DFT results

Formula, Symmetry, Case, Functional, Remark, Result
fcc Cu(111) / Y-terminated C15 Al2Y(111) junction, -, "listed from the bottom up, matched at 19:4 surface cells, strained by up to 0.4%, each crystal's close-packed rows turned from the last one's by 23°", DFT (r2SCAN), an idealized interface, "interplanar distance across the Cu/Al2Y interface (Cu lower, Al2Y upper) 1.10 Å; minimum Cu-Al interatomic distance, lower Cu to upper Al2Y 2.47 Å; minimum Cu-Y interatomic distance, lower Cu to upper Al2Y 2.84 Å"
substitutional Cl on Si sites at the (113) twin boundary of C54-TiSi2, -, "substituting on the most compressed Si site, one solute atom per 0.72 nm², with a the shortest axis and c the longest", DFT (r2SCAN), not checked against measurements, segregation energy relative to a substitutional site in bulk TiSi2 (negative = favorable segregation) -0.30 eV
Au2 Ba1 Sn2, "P4/nmm, tetragonal", r2SCAN structure, hybrid DFT (HSE06), -, "ρλ along the a axis at constant λ 12.9 ×10⁻¹⁶ Ω m²; product of bulk resistivity and electron mean free path for current along c, with constant mean free path 30.9 ×10⁻¹⁶ Ω m²; resistivity scaling figure of merit ρλ (constant-λ approximation, from orientation-averaged σ) 16.0 ×10⁻¹⁶ Ω m²"
the gas-phase dissociative ionization e⁻ + GaMe2(vinyl) → GaMe2⁺ + C2H3 + 2 e⁻, -, -, B2GP-PLYP-D3(BJ)//ωB97X-D3(BJ), not checked against measurements, 0 K thermochemical threshold energy 9.51 eV